HfMg in No. 187 by PET-OMat-S (machine-learned potential) => ΔHf 0.17 eV per atom
In5AlN4P2 in No. 8 by DFT-PBE => volume per atom 17.9 Å³ per atom
In6P5As in No. 115 by DFT (LDA) => volume per atom 25.2 Å³ per atom
trigonal Se by PET-OMat-S (machine-learned potential) => wavenumber of the lowest-lying optical phonon at the Brillouin zone centre (negative if imaginary) 82.86 cm⁻¹
Y2GaAl3N6 in No. 8 by PBE0@PBE => theoretical smallest direct gap 4.394 eV
In4PO4I in No. 12, +1% strain applied along the [100] axis by DFT (r2SCAN) => E(ε) − E(0) 0.344 meV atom⁻¹, σ (uniaxial, tension positive) 0.606 GPa
RbFeCl4 in No. 123 by DFT (LDA) (remark: doubtful: it includes the strain energy of another functional's geometry) => ΔHf -1.31 eV per atom
Cd6SeTe5 in No. 8 by Stillinger-Weber (force field) => wavenumber of the lowest-lying optical phonon at the Brillouin zone centre (negative if imaginary) 55.91 cm⁻¹
Ga4TeSe3 in No. 156, +1% strain applied along the [0001] axis by r2SCAN+D3(BJ) => directional harmonic mean hole mass ⟨1/mh*⟩⁻¹ 0.240 mₑ
Cd7SeSTe5 in No. 8, with the lattice vectors of Hg7SeSTe5 by SCAN => theoretical bandgap 0.72 eV
Y4Pd4SiBi in P4/m by LAK => average DOS within approximately ±0.2 eV of the Fermi level 0.529 states/eV per atom
Mo2PTe2 in R-3m by vdW-DF-cx => theoretical bandgap 0.00 eV
CaSnSe2Te, two-dimensional crystal, with the lattice vectors of PbSnSe2Te by optB86b-vdW => average DOS within approximately ±0.2 eV of the Fermi level 0.869 states/eV per atom
YInAlGaO6 in No. 146, ε_biax = -0.5% in the (0001) plane by DFT (r2SCAN) => strain perpendicular to the (0001) plane 0.428 %
Ti2YScO6 in P3m1, at 6 GPa by DFT-PBE => average DOS within approximately ±0.2 eV of the Fermi level 0.402 states/eV per atom, electron spin polarization in an energy window around EF 94.42 %, largest atomic spin magnetic moment 0.900 μ_B
K2Ni4O7 in No. 162 by PBE+U => ΔHf -1.09 eV per atom